Computed values

According to r²SCAN+rVV10, a shorted capacitor of wurtzite ZnO (0001) between N-ended ZrN(111) electrodes (8 cation planes thick, rock-salt ZrN strained to fit the film, abrupt single-domain model, planes counted from the interface that the polarization points away from) (remark: not checked against measurements) has a local density of states at the Fermi energy in cation plane 1 of 0.29 per eV per cation, a local density of states at the Fermi energy in cation plane 2 of 0.066 per eV per cation, a local density of states at the Fermi energy in cation plane 3 of 0.0082 per eV per cation, a local density of states at the Fermi energy in cation plane 4 of 0.00078 per eV per cation, a local density of states at the Fermi energy in cation plane 5 of 0.00011 per eV per cation and a local density of states at the Fermi energy in cation plane 6 of 0.00012 per eV per cation.
At the r²SCAN+rVV10//rev-vdW-DF2 level, NbI5 adsorbed on Si-terminated NbSi2(10-12) precovered with 9.8 H per nm² (1.53 nm² cell) (remark: the same calculation in rev-vdW-DF2 missed its lab check on clean surfaces; the surface itself rearranges; the layer rearranges into a higher form than its reference, and a lower one may exist) shows an adsorption energy E_ads (negative = bound) of -2.18 eV.
According to transition-state theory with Eckart tunneling on PW6B95-D3(BJ)//ωB97X-D3(BJ), the gas-phase protolysis Ni(EtCp)2 + HCOOH → Ni(EtCp)(HCOO) + EtCpH (EtCpH: 1-ethylcyclopentadiene) (remark: the same calculation in ωB97M-V missed its lab check on rates) has a log10 rate constant (cm3 molecule-1 s-1, 100 °C, high-P limit) of -24.2, a log10 rate constant (cm3 molecule-1 s-1, 200 °C, high-P limit) of -22.4, a log10 rate constant (cm3 molecule-1 s-1, 300 °C, high-P limit) of -21.1 and a log10 rate constant (cm3 molecule-1 s-1, 400 °C, high-P limit) of -20.2.
At the rev-vdW-DF2 level, the band of the Mo-S stretch of S bonded to Ge and Mo (one mode per cell) at the reacting site after the step S-H* + MoO2Cl2 → S-MoO2Cl* + HCl on (SH + H)/Ge(100)-(2×1) with one pair on every dimer and all pairs oriented alike along the row (1.3 nm² cell) (remark: the product may have lower forms) shows a mean bond distance of the stretching bonds of 2.268 Å.
According to ωB97M-V/C-PCM//B3LYP-D4, H3PO4 attack on a Si(OSiH3)(OH)2-OSiH3 cluster representing SiO2 with Si–O bond rupture in aqueous medium (no further explicit waters, etchant at 1 mol/L, associative path) (remark: this method missed its lab check) has a Gibbs free energy barrier at 25 °C (largest rise from the reactants or any preceding minimum) of 76.5 kJ mol⁻¹ and a base-10 logarithm of the per-bond Eyring rate in s⁻¹ at 25 °C and an etchant concentration of 1 mol L⁻¹ of -0.6.
According to LAK ΔSCF on r²SCAN geometries, a Zn atom (neighbours O at 2.01, 2.02 and 2.06 Å; H at 1.69 Å; nearest metal Zn at 2.88 Å; 1.69 Å from the defect) at an O vacancy holding one H (charge +1; as H on metal; the missing O was bonded to 1 Ga and 3 Zn; nearest metals Zn at 1.8 Å, Zn at 1.8 Å, Zn at 2.7 Å, Zn at 2.9 Å and Ga at 2.9 Å) in a-InGaZnO (In:Ga:Zn = 1:3:6) (remark: not checked against measurements; a learned potential made the glass; includes a lasting rearrangement of the glass; without the cell's charged background, about 0.2 eV higher per unit of positive charge) has a Zn 2p XPS binding energy shift vs. the mean over Zn atoms in the defect-free film of 0.47 eV.
At the RPBE level, Ti substituting for Co at the coincidence interface of B20 CoSi(001) with O-terminated α-quartz SiO2(0001) (one solute atom per 1.54 nm², matched at 8:7 surface cells, rotated by 0°, SiO2 strained by 2.9% and 1.8%) (remark: the same calculation in r2SCAN missed its lab check; an idealized interface, with no sites tried inside the SiO2; the partner has distorted; the host has moments that may be an artifact; the interface was relaxed in a higher electronic state; the conductor would break within itself first; the fracture surfaces are metastable; the bare oxygen-rich face may have a lower form) shows a Rice-Wang change in work of separation per solute atom, solute on the CoSi fracture surface (negative if embrittling) of 0.40 eV.
At the HSE06-D3(BJ)//r²SCAN+rVV10 level, the etch step *Al + *OH + HCl(g) → *Al-Cl + H2O(g) (HCl turning OH into H2O) on hydroxyl-covered α-phase Al2O3(0001), terminal OH 5.1 nm⁻², bridging OH 5.1 nm⁻² (1.37 nm² cell) (remark: not checked against measurements; a barrierless path may exist; a higher saddle may lie on the way; the saddle covers only a later part of the step) shows an energy barrier measured from the path's initial state of 0.05 eV, a ΔE_TS vs. isolated reactants of -0.73 eV and an overall barrier height (greatest energy of any state above any preceding one, desorption steps included) of 0.73 eV.
According to RPBE + harmonic transition-state theory on rescaled rev-vdW-DF2 geometries and vibrations, inward hopping of H atoms at the stepped (10-15) facet of Ru (the most weakly bound atom of an adsorbed layer of 9.9 H atoms/nm² (10 per cell), with the others left on the surface, from its most stable site on the surface to that up to 2.15 Å deep, no tunneling) (remark: not checked against measurements) has a log₁₀(k/s⁻¹) at 200 °C of 1.0, a log₁₀(k/s⁻¹) at 300 °C of 3.1 and a log₁₀(k/s⁻¹) at 400 °C of 4.6.
According to HSE06 + one-dimensional multiphonon theory, the C_Si–Hf_Si center in β-silicon nitride (net spin 1 μB at charge -1 and 0 μB at charge -2) (remark: it has rearranged away from the named sites; the carrier changes its orbital on the way; one vibration describes it poorly; such values missed their lab check badly, and real capture can be far faster) has a direct multiphonon electron capture cross-section at 300 K, charge state -1 of 1.1e-16 cm², a direct multiphonon electron capture cross-section at 150 K, charge state -1 of 1.5e-17 cm², a direct multiphonon electron capture cross-section at 450 K, charge state -1 of 2.7e-16 cm², a C_n (300 K, direct multiphonon capture, defect charge q = -1 before capture) of 1.5e-09 cm³/s and an E_a of the electron capture cross section around 300 K, defect initially in charge state -1 of 0.07 eV.
At the LC-ωPBE-D3(BJ)/SMD//B3LYP-D4 level, hydrolysis of the Hf–O bond in the HfO2 cluster model Hf(OH)F2-OHf(OH)3 by H2O in aqueous solution (3 further explicit waters, in pure water, hydrolysis) (remark: this method missed its lab check; the metal has fewer neighbors than in many solids, so may react far more easily than its film; the metal may hold too few waters; ωB97M-V's barriers on metals are below measured ones; forms with a further bridge, which can be much lower, were left out) shows a Gibbs free energy barrier at 25 °C (largest rise from the reactants or any preceding minimum) of 62.1 kJ mol⁻¹ and a decadic logarithm of the Eyring–Polanyi rate per bond in s⁻¹ at 25 °C in neat water of 1.9.
According to rev-vdW-DF2 on r²SCAN+rVV10 geometries, the reaction Si-O + H2 → Si-H + H-O of one molecule with one Si-O bond in Si30B8O72 model of borosilicate glass with four B for every 15 Si (mean over 3 typical bonds) (remark: the same calculation in r2SCAN+rVV10 missed its lab check on reaction energies; the glass is a bond-switching model) has an energy of reaction from the separated gas molecule and glass, negative when energetically favored of 1.36 eV.